With DFT-r2SCAN, we obtain for F<sub>i</sub> in diamond-cubic germanium (at the measured lattice, charge -1, atom: Ge with 4 Ge at 2.45 to 2.47 Å, 4.8 Å from the defect) a ground-state partial charge on germanium from Bader analysis of -0.04 e and a change in Ge Bader charge relative to the perfect crystal of -0.04 e.